Computed values

dissociative electron attachment to gas-phase SiCl2BrI yielding I⁻ and SiCl2Br / B2GP-PLYP-D3(BJ)//ωB97X-D3(BJ) (remark: not checked against measurements) / thermochemical threshold energy at 0 K 0.12 eV
gas-phase ion-pair formation e⁻ + HfMeCl2 → HfMeCl⁺ + Cl⁻ + e⁻ / B2GP-PLYP-D3(BJ)//ωB97X-D3(BJ) (remark: not checked against measurements) / thermochemical threshold energy at 0 K 8.65 eV
gas-phase dissociative ionization e⁻ + MoCpF2 → MoF2 + Cp⁺ + 2 e⁻ / r²SCAN-D4//ωB97X-D3(BJ) (remark: not checked against measurements; a ground state's spin is unsure) / thermochemical threshold energy at 0 K 11.65 eV
dissociative attachment reaction e⁻ + Zn(OAc)2(g) → Zn(OAc)⁻(g, rearranged) + OAc(g) / r²SCAN-D4//ωB97X-D3(BJ) (remark: not checked against measurements) / thermochemical threshold energy at 0 K 2.41 eV
reaction OsO2F2(g) + e⁻ → OsO2F⁺(g) + F⁻(g) + e⁻ / r²SCAN-D4//ωB97X-D3(BJ) (remark: not checked against measurements) / thermochemical threshold energy at 0 K 10.43 eV
gas-phase EI fragmentation SnOCl + e⁻ → [SnO]⁺ + Cl + 2e⁻ / B2GP-PLYP-D3(BJ)//ωB97X-D3(BJ) (remark: not checked against measurements) / thermochemical threshold energy at 0 K 11.41 eV
gas-phase dissociative electron attachment e⁻ + TaCl2(NMe2) → TaCl(NMe2) + Cl⁻ / PBE0-D3(BJ)//ωB97X-D3(BJ) (remark: not checked against measurements; a ground state's spin is unsure) / thermochemical threshold energy at 0 K 1.33 eV
the gas-phase dissociative ionization e⁻ + SiHMe3 → SiMe3 + H⁺ + 2 e⁻ / ωB97M-V//ωB97X-D3(BJ) (remark: not checked against measurements) / thermochemical threshold energy at 0 K 17.50 eV